First-principles data

Task: estimate the HSE06 result for Ba2MgF6(100) in I4/mmm (8.0 Å thick film).
Answer: surface energy 0.44 J/m²

Task: estimate the PET-OMAD-S (machine-learned potential) result for BaMgAg(100) in I4/mmm (9.4 Å thick film).
Answer: surface energy 0.49 J/m²

Q: What does HSE06 give for the (11-20) surface of VSnO2 in R-3m (9.1 Å film) (remark: doubtful: it includes the strain energy of another functional's geometry)?
A: The surface energy is 1.02 J/m².

Task: estimate the MACE-MPA-0 (machine-learned potential) result for the (110) surface of Sr2Ca2Mg in I4/mmm (11.7 Å film).
Answer: surface energy 0.38 J/m²

Q: What does HSE06 give for the (100) surface of Cs2SnCl3Br in I4mm (5.5 Å film)?
A: The surface energy is 0.07 J/m².

Task: estimate the PBEsol result for CdHg3Se2Te2(11-20) in R3m (6.7 Å thick film).
Answer: surface energy 0.22 J/m²

Task: estimate the r²SCAN+SOC result for Ta5Pd(110) in P4/mmm (9.3 Å thick film) (remark: doubtful: it includes the strain energy of another functional's geometry).
Answer: surface energy 2.53 J/m²

Q: What does WC give for TiPdAu2(100) in Pmmn (4.7 Å thick film) (remark: doubtful: it includes the strain energy of another functional's geometry)?
A: The surface energy is 1.61 J/m².

Q: What does MEAM (force field) give for Fe2Al(110) in I41/amd (7.6 Å thick film)?
A: The surface energy is 1.99 J/m².

Task: estimate the PBEsol result for Ba2Au5Ga(100) in I4mm (13.0 Å thick film) (remark: doubtful: the cells may differ in a second way, such as a distortion that only some of them made, so their differences needn't come from the stated change).
Answer: surface energy 0.76 J/m²

Task: estimate the PBEsol result for the (100) surface of BaAg3In in I4mm (5.0 Å film).
Answer: surface energy 0.68 J/m²

Q: What does HISS give for MnFeAs(10-10) in P-62m (16.1 Å thick film) (remark: doubtful: it includes the strain energy of another functional's geometry)?
A: The surface energy is 0.45 J/m².

Task: estimate the optB86b-vdW+SOC result for Ni3Fe(0001) in P63/mmc (4.0 Å thick film) (remark: doubtful: it includes the strain energy of another functional's geometry).
Answer: surface energy 2.34 J/m²

Q: What does HSE06 give for Mn4FeNi5(101) in P4/mmm (10.7 Å thick film) (remark: doubtful: it includes the strain energy of another functional's geometry)?
A: The surface energy is 1.92 J/m².

Q: What does BEEF-vdW give for Mg3N2(11-20) in R-3c (5.4 Å thick film) (remark: doubtful: it includes the strain energy of another functional's geometry)?
A: The surface energy is 1.53 J/m².

Task: estimate the PBEsol result for Ti2WAl(110) in P4/mmm (6.8 Å thick film).
Answer: surface energy 2.45 J/m²